First-principles data

Crystal & Symmetry & Theory & Average atomic basin volume of hafnium from Bader analysis [Å³] & Average atomic basin volume of arsenic from Bader analysis [Å³] & Average atomic basin volume of selenium from Bader analysis [Å³] \\
\hline
Hf2AsSe2 & R-3m, no. 166 & r²SCAN+rVV10 & 13.5 & 25.0 & 30.9 \\